| formula | space group | method | remark | bulk modulus [GPa] |
|---|---|---|---|---|
| KSbTe2 | R3m | PET-MAD-S 1.6 (machine-learned potential) | - | 26 |
| RbKBaSrBr6 | R3 | PBEsol | - | 17 |
| ordered VSi0.25Ge0.75 | R3 | PBEsol | - | 176 |
| TiVSi2 | P2/m | PBEsol | - | 157 |
| ScZn2 | P6/mmm | PBEsol | - | 87 |
| W2Pt3 | I4/mmm | PET-OMat-S (machine-learned potential) | - | 257 |
| Nb6CN5 | R32 | PBEsol | - | 329 |
| AgPdSn | Amm2 | PBEsol | - | 117 |
| Sr3Al2SnGe | Imm2 | PBEsol | - | 41 |
| ordered In0.8Al0.2Sb | I-4m2 | PBEsol | - | 44 |
| K2Ca2BiAs | P4mm | LDA | - | 22 |
| PdS2F | C2221 | PBEsol | - | 85 |
| TaSiC2 | P63mc | PBEsol | - | 208 |
| TiZr2Mo | Fm-3m | LDA | - | 138 |
| MgTiRhTl | F-43m | PBEsol | - | 128 |
| Pt3Se4TeS | Cm | rVV10 | - | 55 |
| B2 TlY | - | PBEsol | - | 61 |
| Ba2TlInBr5Cl | P1 | MACE-MPA-0 (machine-learned potential) | - | 14 |
| LiAg4F5 | I4/m | SevenNet-0+D3(BJ) (machine-learned potential) | doubtful: the cell is unstable against strain in DFT | 45 |
| CsRbKSb | F-43m | PET-OMat-S+D3(BJ) (machine-learned potential) | - | 14 |
| PdSi2 | Fm-3m | PBEsol | - | 146 |
| NaLa2RbTe4 | P2/m | B3LYP | - | 24 |
| RbAlSi | P-6m2 | PBEsol | - | 33 |
| Ca3Ag2Ga | P4/mmm | MACE-MPA-0 (machine-learned potential) | - | 33 |
| AlGa5N6 | R3 | PET-OMAD-S (machine-learned potential) | - | 185 |
| Al4NAs2P | P3m1 | PET-MAD-S 1.6 (machine-learned potential) | - | 89 |
| Sc2Ga3N5 | Imm2 | PBEsol | - | 166 |
| RuNiCuAl3 | Amm2 | MACE-MPA-0 (machine-learned potential) | - | 146 |
| Sc2AlN3 | P-3m1 | PET-MAD-S 1.6 (machine-learned potential) | - | 214 |
| MgZn3STe2Se | Pmm2 | PBEsol | - | 54 |
| BaCaMgAu2 | I-4m2 | PET-OMAD-S (machine-learned potential) | - | 42 |
| LaZrCo2Sn2 | P-3m1 | MACE-MPA-0 (machine-learned potential) | - | 107 |